[r2SCAN+rVV10] pristine am-InGaZnO4 surface, Cl atom (bonded to Mo, and to In of the surface) of intact adsorbed MoO2Cl2, coverage 0.86 per nm² (remark: one small patch, and a learned potential made the glass; partly dissociated, with a bond stretched by over 18%; at best metastable, as a reacted form is lower): Cl-Mo bond distance = 2.66 Å, adsorbate–surface Cl–In bond length = 2.54 Å, vertical distance above the highest heavy atom of the adsorbate-free surface = 0.4 Å
[RPBE//rev-vdW-DF2] atomic H on N-precovered Ru(0001) (5.9 N/nm²), 1.02 nm² cell (remark: the same calculation in rev-vdW-DF2 missed its lab check on clean surfaces): energy of formation from H2(g) = -0.28 eV, coverage-induced change in adsorption energy from the clean surface (positive if weaker) = 0.19 eV
[r2SCAN + Boltzmann transport with a constant mean free path] BaCu2Sb2 (P4/nmm), r2SCAN structure (remark: not checked against measurements): three-axis average of the transverse orbital MR at a field-mean free path product of 100 T nm = 3.3 %, three-axis average of the transverse orbital MR at a field-mean free path product of 1000 T nm = 87 %, longitudinal orbital magnetoresistance Δρ/ρ at Bℓ = 100 T nm, averaged over three axes = 0.68 %, longitudinal orbital magnetoresistance Δρ/ρ at Bℓ = 1000 T nm, averaged over three axes = 9.6 %
[r2SCAN-D4//ωB97X-D3(BJ)] the gas-phase dissociative ionization e⁻ + Ru(acac)(CO)2 → Ru(CO)2 + acac⁺ (rearranged) + 2 e⁻, acac: acetylacetonato (remark: not checked against measurements): thermochemical onset at 0 K = 12.86 eV
[DFT-r2SCAN] 4H-SiC, F–O complex (F_C–O_i), 4H polytype, charge +1, Cs symmetry, atom: the defect's F, with 2 Si and 1 O as neighbours: on-site force constant along the stiffest axis (all other atoms fixed) = 19.2 eV/Å², middle eigenvalue of the on-site force-constant matrix with all other atoms held fixed = 15.6 eV/Å², on-site IFC (softest axis, other atoms fixed) = 5.27 eV/Å²
[r2SCAN+rVV10] AlCl3 adsorbed on the clean GaN(10-10) surface, coverage 1.01 per nm², intact (remark: not checked against measurements; counts from the monomer, though the vapour can be largely dimers; at best metastable, as a reacted form is lower in r2SCAN+rVV10): E_ads (negative for stable adsorption) = -3.46 eV
[PBEsol + Boltzmann transport] (111) surface of fcc aluminum covered by an ordered oxygen overlayer of one atom per primitive surface cell, primitive surface cell (remark: the same calculation in r2SCAN missed its lab check; the layer's order was imposed; the layer has no moiré or disorder to scatter from): surface diffuseness 1 − p (0 = fully specular) = 0.748, Δρ·d per surface, thick-film limit = 6.68 μΩ cm nm
[RPBE//rev-vdW-DF2] reaction Ti(C6H6)2* → Ti(cyclo[CCHCHCHCHCH])(C6H6)* + H* on Al-terminated γ-TiAl(110) (remark: may include the slab's own magnetism; the barrier may be too low, as DFT didn't follow the whole path): apparent activation energy relative to the gas-phase reactant = 1.00 eV